Computed values

[DFT-r2SCAN] monoclinic HfSi2 in No. 15, point defect In_Hf, site fraction 1/10: density of electronic states g(E) within roughly 0.4 eV on either side of the Fermi level = 0.268 states/eV per atom
[DFT (LDA)] tetragonal MgZr4Cu in No. 123, point defect Vac_Cu (q = 0), 24-atom host supercell, chemical potentials taken from the elemental phases (remark: doubtful: it includes the strain energy of another functional's geometry): energy of formation = 1.18 eV
[DFT-r2SCAN] tetragonal V2Pt9Au in No. 123: lattice parameter along the a axis = 3.912 Å, unit-cell parameter c = 11.84 Å
[HSE12] monoclinic Sn2PtS6 in No. 12, 2D slab, 1L nanosheet: m_e* = 0.69 m_e